Computed values

formula & method & remark & substitution energy of W for Ti relative to bulk W and bulk Ti [eV] \\
\hline
W_Ti defect 4.5 Å below the Ti(0001) surface & BEEF-vdW on rescaled rev-vdW-DF2 geometries & the same calculation in rev-vdW-DF2 missed its lab check on pure metals; magnetic, but relaxed without spin & 0.69 \\